CsBi2CuCl8 [P-1] | r2SCAN+rVV10 | enthalpy of formation: -1.28 eV/atom
SnLa₃O₆ (101̄1) surface [#148], terminated by half a plane of Sn over O, from the bulk band edges | r2SCAN | E_vac − E_VBM: 3.88 eV
In₃Sr₇O₂ (110) surface [#65], terminated by In over Sr | r2SCAN | workfunction: 2.79 eV
LaSi₂P₆ (110) surface [#36], terminated by P over 2 P, from the bulk band edges | r2SCAN | E_vac − E_VBM: 5.15 eV
Cd₂AsCl₂ [#14], Se replacing Cl (Se_Cl), site 4e at 0.42 0.2 0.92 | HSE06 | acceptor ionization energy (-/0): 0.03 eV | transition level ε(-/0) measured down from the CBM: 1.88 eV
ordered ZnSe₀.₇₅S₀.₂₅ [#160], N replacing S (N_S) | r2SCAN with HSE06 band edges | acceptor ionization energy (-/0): 0.11 eV | transition level ε(-/0) measured down from the CBM: 2.36 eV
ferroelectric orthorhombic hafnium oxide, Sc replacing Hf neighboring Ta replacing Hf (Sc_Hf–Ta_Hf) | HSE06 (remark: some electrons of Sc_Hf–Ta_Hf(-6) may be the host's own; Sc_Hf–Ta_Hf(-6) may not be converged; some electrons of Ta_Hf(-5) may be the host's own; Ta_Hf(-5) may not be converged) | E_b for Sc_Hf⁻ + Ta_Hf⁵⁻ -> (Sc_Hf–Ta_Hf)⁶⁻ (energy cost of separating the pair): -0.68 eV
NpPd2Si2 [I4/mmm], (101) surface, ending in half a plane of Np over Pd | r2SCAN | μ_loc (topmost Np atoms): 3.86 μ_B
olivine-type calcium thiosilicate (100) surface, terminated by Ca over 2 S | r2SCAN | surface energy σ: 0.60 J/m2
strontium titanate [#140], diffusion of interstitial Sb, tetragonal, 3+ charge state | HSE06 (remark: At the highest saddle the closed shell isn't the lowest electronic state) | migration barrier in all three dimensions: 2.34 eV
silver indium diphosphate (111̄) surface [#14], terminated by 2 O (out of 5 O) over O (out of PO₂), P, Ag, Ag, O, PO (out of PO₂), 3 O (out of 5 O) and O | r2SCAN | height of occupied surface states above the valence-band maximum (VBM): 1.25 eV | direction-averaged surface stress (tensile positive): 0.9 N/m
BeZn₃Se₄ (100) surface [#215], terminated by half a plane of Zn over 2 Se, from the bulk band edges | r2SCAN | E_vac − E_CBM: 3.13 eV
MoHf₃C₄ (011̄8) surface [#166], terminated by MoHf3C4 over MoHf3C4 | r2SCAN | surface relaxation Δz of the outer Hf atoms (relative to the slab center, outward positive): -0.05 Å | surface relaxation Δz of the outer Mo atoms (relative to the slab center, outward positive): -0.29 Å
thallium(I) phosphate (101̄0) surface [#173], terminated by Tl over O, from the bulk band edges | HSE06 | E_vac − E_VBM: 5.49 eV
zinc-blende Ge₀.₅Si₀.₅, Au replacing Ge (Au_Ge), in the growth that favours it most | r2SCAN with HSE06 band edges (remark: further charges may be stable) | defect formation energy at mid-gap: 1.36 eV
niobium triselenide (001) surface [#11], terminated by half a plane of Se over Nb, Se, Se, Se, 2 Se, Nb, Nb, 2 Se, Se, Se, Se, Se, Nb, Nb, 2 Se and Se | r2SCAN+rVV10 | workfunction: 5.71 eV
Sr₃O₅C [#140], Li at an interstitial site (Liᵢ) | r2SCAN with HSE06 band edges (remark: further charges may be stable) | no-phonon line energy for hole trapping by the defect in charge state 0: 5.53 eV | relaxation energy E_rel (hole capture, initial charge 0): 1.37 eV | average phonon energy ⟨ħω⟩ for hole trapping at a defect of charge 0: 50 meV | ΔE_b (classical, nonradiative hole capture, q = 0): 3.15 eV | PL band maximum ħω_max for radiative capture of a VBM hole in charge state 0: 4.16 eV | emission bandwidth at 300 K for hole capture by a center of charge 0: 0.71 eV
double perovskite strontium yttrium tantalate, Ta-site vacancy (V_Ta) | r2SCAN with HSE06 band edges | transition level ε(4-/-) measured from the VBM: 2.31 eV | transition level ε(4-/-) measured down from the CBM: 3.17 eV | transition level ε(5-/4-) measured from the VBM: 2.52 eV | transition level ε(5-/4-) measured down from the CBM: 2.95 eV
silicon carbide, diffusion of interstitial W, 3C, 1+ charge state, unpaired electrons: 1 | HSE06 (remark: this method missed its lab check) | migration energy for three-dimensional diffusion: 1.62 eV
MgZrO3 [R3c], (11-20) surface, ending in O over 2 O, from the bulk band edges | r2SCAN | E_vac − E_CBM: 2.26 eV
Ba2Ca(BO3)2 [C2/m], B vacancy, in the growth that favours it most | r2SCAN with HSE06 band edges (remark: further charges may be stable) | defect formation energy at mid-gap: 2.05 eV
RhSbAs [P21/c], Sb vacancy, in the growth that favours it most | r2SCAN with HSE06 band edges | defect formation energy at mid-gap: 2.77 eV
ε-SnCu₃ (010) surface [#59], terminated by half a plane of CuSn over 2 Cu | r2SCAN | surface relaxation Δz of the outer Cu atoms (relative to the slab center, outward positive): -0.29 Å | surface relaxation Δz of the outer Sn atoms (relative to the slab center, outward positive): 0.00 Å
4H-niobium diselenide | r2SCAN+rVV10 | enthalpy of formation: -0.98 eV/atom
zinc telluride, N replacing Te neighboring a Zn-site vacancy (N_Te–V_Zn) | HSE06 (remark: N_Te–v_Zn can rearrange into a lower defect) | net magnetic moment of the defect with charge 0: 1 μ_B | net magnetic moment of the defect with charge -1: 2 μ_B | net magnetic moment of the defect with charge -2: 1 μ_B | net magnetic moment of the defect with charge -3: 0 μ_B
Cu₆Ca₅O₁₂ (001) surface [#13], terminated by Cu over O and Ca and, on the other side, terminated by O over Ca | r2SCAN | mean surface energy γ: 1.38 J/m2 | mean surface stress (f_xx + f_yy)/2 (tension positive): 0.2 N/m
SnZnCu₂SeS₃ (111̄) surface [#1], terminated by Cu over SnS₂ | r2SCAN | workfunction: 5.41 eV
B2 ZnTb (111) surface, terminated by Tb over Zn | r2SCAN | workfunction: 2.54 eV
antimony selenide [#12], Te replacing Sb (Te_Sb), site 4i at 0.3 0 0.86, in the growth that favours it most | r2SCAN+rVV10 with HSE06 band edges (remark: further charges may be stable) | defect formation energy at mid-gap: 0.41 eV
SrMoO4 [P21/c], Ho on Sr's site | r2SCAN with HSE06 band edges | no-phonon line energy for hole trapping by the defect in charge state 0: 4.77 eV | relaxation energy E_rel (hole capture, initial charge 0): 1.37 eV | average phonon energy ⟨ħω⟩ for hole trapping at a defect of charge 0: 62 meV | ΔE_b (classical, nonradiative hole capture, q = 0): 2.10 eV | PL band maximum ħω_max for radiative capture of a VBM hole in charge state 0: 3.40 eV | emission bandwidth at 300 K for hole capture by a center of charge 0: 0.75 eV
lutetium molybdate [#60], Cl replacing O (Cl_O), site 8d at 0.17 0.36 0.21 | HSE06 | transition level ε(0/+) measured from the VBM: 3.90 eV | donor ionization energy (0/+): 1.58 eV
La₃ONSe₂ (010) surface [#12], terminated by La₃ONSe₂ over La₃ONSe₂ | r2SCAN | surface relaxation Δz of the outer N atoms (relative to the slab center, outward positive): -0.23 Å | surface relaxation Δz of the outer O atoms (relative to the slab center, outward positive): -0.31 Å